- ordered Sc0.5Al0.5YN2 (P2/m): PBEsol elastic Debye temperature 680.8 K
- Tl2YScTe3S (Pm): PET-MAD-S 1.6 (machine-learned potential) shear modulus (Hill average) 21.75 GPa, Young's modulus (Hill average) 53.42 GPa, Poisson's ratio (Hill average) 0.228, longitudinal speed of sound in a polycrystal 3.125 km/s, transverse speed of sound in a polycrystal 1.855 km/s, elastic Debye temperature 193.8 K